Ge2TeSSe2 (P21) by LDA (remark: doubtful: it includes the strain energy of another functional's geometry) → enthalpy of formation -0.16 eV per atom
ScHf2Fe9 (R-3m), neutral Hf-on-Fe antisite (site 2 of 3), 36-atom cell by r²SCAN → average nearest-neighbor outward relaxation at the defect site 0.077 Å, maximum displacement of a host atom from its unrelaxed position 0.147 Å
MoMn2Ga(110) (P4/mmm), 6.3 Å film by PBEsol+DMFT → largest lasting magnetic moment of any d shell in the paramagnetic regime 3.312 μ_B, max. instantaneous d moment 3.540 μ_B
BaMgH4(110) (Cmcm), 11.8 Å film by HISS (remark: doubtful: it includes the strain energy of another functional's geometry) → specific surface energy 0.57 J/m^2